MgTe (magnesium telluride) (F-43m), -1% uniaxial strain along [001]; DFT (r2SCAN) (remark: without LO-TO splitting); highest optical phonon frequency at Γ 239 cm⁻¹ [observed: unstrained MgTe (phase not stated): zone-centre TO phonon = 235 cm⁻¹ (300 K, Raman spectroscopy)]